monoclinic Co1 F4 Pb1 (C2/m, no. 12) / SevenNet-0 (machine-learned potential) / bulk modulus B0 36 GPa
orthorhombic Bi1 S4 Tl2 Y1 (Imma, no. 74) / PET-OMAD-S (machine-learned potential) / bulk modulus B0 55 GPa
trigonal Hg3 S1 Te2 (P3m1, no. 156), lattice fixed to that of Cd3STe2 / GAM / bulk modulus B0 35 GPa
Cr2ZnGa (I4/mmm) / PET-OMat-S (machine-learned potential) / bulk modulus B0 82 GPa
La3In3ZrTe8 (R-3m), on the lattice of Y3In3ZrTe8 / PET-OMAD-S (machine-learned potential) / bulk modulus B0 30 GPa
ScIr2Ga4 (R-3m) / MACE-MPA-0 (machine-learned potential) / bulk modulus B0 127 GPa
CoCu3Ni4 (P4/mmm) / SevenNet-l3i5 (machine-learned potential) / bulk modulus B0 170 GPa
Ru3Ir2Ni2 (R-3m) / GGA-PBEsol / bulk modulus B0 318 GPa
monoclinic Ca3 Pt2 Sr2 (C2/m, no. 12) / r²SCAN / bulk modulus B0 30 GPa
tetragonal Ag1 Pd1 V2 (P4/mmm, no. 123) / HSE / bulk modulus B0 186 GPa
tetragonal Al2 Co3 Zr1 (P4/mmm, no. 123) / GGA-PBEsol / bulk modulus B0 179 GPa
tetragonal ordered Sc0.8Ga0.2N (I-4m2, no. 119), lattice fixed to that of In4GaN5 / PET-OMAD-S+D3(BJ) (machine-learned potential) / bulk modulus B0 112 GPa